formula, symmetry, system, method, result
Pb2(BO3)F, Cm, -, DFT-HSE06, net magnetization 0.00 μ_B/atom
BiNb6S8, P-3, -, r²SCAN+rVV10, net magnetization 0.00 μ_B/atom
LuCuCd2Se4, P3m1, "temperature: 300, carriers: electrons, doping: 19", strained cells' stresses (r²SCAN+rVV10), P-wave modulus (AMSET input) 85 GPa
Cs2BH4, P3m1, -, r²SCAN+rVV10, optical transmission window width above the lowest-energy plasmon 4.99 eV; energy width of the hyperbolic regime 0.96 eV; CIELAB chroma 12; L* colour parameter 17; a* (redness/greenness) 11; colour coordinate b* 5
LaGaTeO6, P312, -, DFT-HSE06, E_f -2.11 eV/atom
RbPN2, I-42d, -, DFT-HSE06, calculated minimum direct band gap 4.62 eV
LuAsOI, P-3m1, -, "r²SCAN, averaged at 300 K", direction-averaged hole mass 1.84 mₑ
Sn2SeS, Pmn21, -, r²SCAN+rVV10, V/N 25.9 Å3/atom